When Ca4CoNi3Ga8 in Cm is calculated with HSEsol, the DOS within ~0.4 eV of E_F is 0.396 states/eV per atom.
When BaIrRhO6 in P-31m is calculated with r2SCAN, the DOS within ~0.4 eV of E_F is 0.566 states/eV per atom, the spin polarization near E_F is -2.68 %, the maximum atom-resolved spin moment is 0.087 μ_B and the E − E(P312 ordering) is 19.95 meV per atom.
We ran HSE03 on W3GaC2 in P63/mmc and found that its DOS within ~0.4 eV of E_F is 0.517 states/eV per atom.
When Zr5Se6Te4 in P-3m1 (biaxial ε_∥ = -0.5%, (0001) plane) is calculated with r²SCAN+rVV10, the DOS within ~0.4 eV of E_F is 0.230 states/eV per atom, the strain energy is 0.448 meV per atom and the half-trace of the in-plane stress tensor (compression negative) is -0.507 GPa.
We ran r2SCAN on TiHf2VO8 in C222 (biaxial ε_∥ = -2%, (100) plane) (remark: doubtful: the cells may be in different spin or electronic states, so their differences needn't come from the stated change) and found that its DOS within ~0.4 eV of E_F is 0.120 states/eV per atom.
When Y6IrS12 in R-3 is calculated with PBEsol, the DOS within ~0.4 eV of E_F is 0.711 states/eV per atom and the spin polarization near E_F is -5.84 %.
When VMoP2 in P-6m2 is calculated with r2SCAN, the DOS within ~0.4 eV of E_F is 0.522 states/eV per atom and the E − E(P63/mmc ordering) is 39.94 meV per atom.
When GeSb in Pmna is calculated with r2SCAN, the DOS within ~0.4 eV of E_F is 0.426 states/eV per atom.
When Mn5C3 in I4/mcm (at the lattice parameters of Mn5B3) is calculated with PBEsol, the DOS within ~0.4 eV of E_F is 0.987 states/eV per atom, the spin polarization near E_F is 10.42 %, the polycrystalline Poisson's ratio ν (Hill average) is 0.347, the longitudinal wave speed c_L in a polycrystal is 4.730 km s⁻¹, the polycrystalline transverse sound velocity is 2.291 km s⁻¹ and the Debye temperature from elastic wave velocities is 373.7 K.
We ran r2SCAN on Sn3As2Se3Te3 in C2/m and found that its DOS within ~0.4 eV of E_F is 0.339 states/eV per atom.
We ran r2SCAN on TiTa3Si2C6 in P3m1 and found that its DOS within ~0.4 eV of E_F is 0.235 states/eV per atom.
We ran SOGGA on Sn2SSe3 in Pmm2 and found that its DOS within ~0.4 eV of E_F is 0.218 states/eV per atom.